LaRh2Cu4 (I4/mmm, tetragonal) by r2SCAN → lattice constant a 6.386 Å, lattice constant c 5.199 Å, density 9.380 g/cm³, mean distance to the nearest neighbour 2.539 Å
ScCuSTe (C2/m) by HSE06 → mean distance from Te to its 5 nearest neighbours 2.813 Å
TaNb4Mo (Cmmm, orthorhombic), +2% uniaxial strain along [100], other dimensions held by LDA → density of states within about 0.2 eV of the Fermi level 1.262 states/eV per atom
Eu3Mg2Cu2P4 (P-3m1, trigonal), on the lattice of Ba3Mg2Cu2P4 by HSE06 (remark: doubtful) → calculated band gap 0.32 eV
V2ZnN (R-3m, rhombohedral) by vdW-DF-C09 → formation energy -0.95 eV per atom
La6Sn2ON (Fm-3m, cubic) by r2SCAN → calculated band gap 0.00 eV
Zr3Ti3Ge2As (P-62m, hexagonal) by PBEsol → lowest optical phonon at the zone centre (negative if imaginary) 138.8 cm⁻¹
Nb2TaMo (Cmm2, orthorhombic) by SCAN → density of states within about 0.2 eV of the Fermi level 0.986 states/eV per atom, mean Fermi velocity 5.184 10⁵ m/s